First-principles data

When ZnFeSc4 [P4/mmm] is calculated with PBEsol, the lowest Γ-point phonon frequency excluding acoustic modes (imaginary reported as negative) is 80.94 cm^-1.
When C18H12N2Se2 [P-1] is calculated with r²SCAN+D3(BJ) (remark: doubtful: it relaxed to a cell whose proportions differ from the given one's by over 8%), the lowest Γ-point phonon frequency excluding acoustic modes (imaginary reported as negative) is 44.14 cm^-1.
When AuNiBa6 [P-31c] is calculated with PBEsol, the lowest Γ-point phonon frequency excluding acoustic modes (imaginary reported as negative) is 26.21 cm^-1.
We ran PET-MAD-S 1.6 (machine-learned potential) on Cu9NTe3 [Pm-3m] and found that its lowest Γ-point phonon frequency excluding acoustic modes (imaginary reported as negative) is -70.10 cm^-1.
We ran PET-MAD-S 1.6 (machine-learned potential) on Na3RbK2Bi2 [P3m1] and found that its lowest Γ-point phonon frequency excluding acoustic modes (imaginary reported as negative) is 21.01 cm^-1.
We ran SevenNet-l3i5 (machine-learned potential) on Ca4N4ClF [C2] and found that its lowest Γ-point phonon frequency excluding acoustic modes (imaginary reported as negative) is 33.29 cm^-1.
When GaIn3Mg2O8 [R-3m] is calculated with SevenNet-0 (machine-learned potential), the lowest Γ-point phonon frequency excluding acoustic modes (imaginary reported as negative) is 76.20 cm^-1.
We ran PET-MAD-S 1.6 (machine-learned potential) on BaGe2Te3 [P-3m1] and found that its lowest Γ-point phonon frequency excluding acoustic modes (imaginary reported as negative) is -84.89 cm^-1.
We ran PBEsol on In2Ni2Eu [C2/m] and found that its lowest Γ-point phonon frequency excluding acoustic modes (imaginary reported as negative) is 80.88 cm^-1.
When C10H8N2S [P-1] is calculated with r²SCAN+D3(BJ), the lowest Γ-point phonon frequency excluding acoustic modes (imaginary reported as negative) is 57.87 cm^-1.
When Sn4PbS2Te3 [I4/mmm] is calculated with PET-MAD-S 1.6 (machine-learned potential), the lowest Γ-point phonon frequency excluding acoustic modes (imaginary reported as negative) is -126.3 cm^-1.
We ran MACE-MPA-0 (machine-learned potential) on Zn3Cd2STe4 [R3m] and found that its lowest Γ-point phonon frequency excluding acoustic modes (imaginary reported as negative) is 22.26 cm^-1.
When β-brass (ZnCu) (+1.5% biaxial strain in the (111) plane) is calculated with PBEsol, the lowest Γ-point phonon frequency excluding acoustic modes (imaginary reported as negative) is 194.1 cm^-1.
When IrCo3Na4Te8 [R-3m] is calculated with PBEsol, the lowest Γ-point phonon frequency excluding acoustic modes (imaginary reported as negative) is -58.82 cm^-1.
When Al3S4 [Cmmm] is calculated with PET-MAD-S 1.6 (machine-learned potential), the lowest Γ-point phonon frequency excluding acoustic modes (imaginary reported as negative) is 122.0 cm^-1.
When Ca3Ag3BiP2 [P-6] is calculated with r2SCAN, the lowest Γ-point phonon frequency excluding acoustic modes (imaginary reported as negative) is 57.42 cm^-1.
When InFeHf2 [P4/mmm] is calculated with PBEsol, the lowest Γ-point phonon frequency excluding acoustic modes (imaginary reported as negative) is 56.97 cm^-1.
When CB4Cl6O [R3m] (at 1.5 GPa) is calculated with rVV10, the lowest Γ-point phonon frequency excluding acoustic modes (imaginary reported as negative) is 37.18 cm^-1.
We ran HSE06 on CdTaNi2 [P4/mmm] and found that its lowest Γ-point phonon frequency excluding acoustic modes (imaginary reported as negative) is 87.01 cm^-1.
When RuMoNb6 [I4/mmm] is calculated with PET-OMAD-S (machine-learned potential), the lowest Γ-point phonon frequency excluding acoustic modes (imaginary reported as negative) is 123.1 cm^-1.
We ran PET-OMAD-S (machine-learned potential) on RbCsBrI [P4/mmm] (-2% uniaxial strain along [100]) and found that its lowest Γ-point phonon frequency excluding acoustic modes (imaginary reported as negative) is 23.67 cm^-1.
When MoWTa2N4 [P3m1] is calculated with PET-OMAD-S (machine-learned potential), the lowest Γ-point phonon frequency excluding acoustic modes (imaginary reported as negative) is 100.8 cm^-1.
When Pd6TiY [Pmm2] is calculated with SevenNet-l3i5 (machine-learned potential), the lowest Γ-point phonon frequency excluding acoustic modes (imaginary reported as negative) is 59.54 cm^-1.
When C7H9N [C2/c] (at 1.5 GPa) is calculated with HSE06+D3, the lowest Γ-point phonon frequency excluding acoustic modes (imaginary reported as negative) is 56.18 cm^-1.